Simulation summary

At the PBEsol ΔSCF on r2SCAN+rVV10 geometries level, a Cl atom (in Cl3Si; bonded to Si, and to Hf of the surface; Cl-Si 2.22 Å, Cl-surface Hf 2.67 Å) of the adsorbed product of the step SiCl3* → SiCl2* + Cl* (earlier: Si2Cl6 dissociates at its bond to SiCl3; SiCl3 = trichlorosilyl) on bare monoclinic HfO2(-111) (coverage 0.76 per nm²) (remark: its lab check passed, but had no case like this; the product may have lower forms) shows a binding energy Eb of the chlorine 2p3/2 level with respect to the vacuum level of the surface without adsorbates (calibrated to one measured line) of 204.66 eV.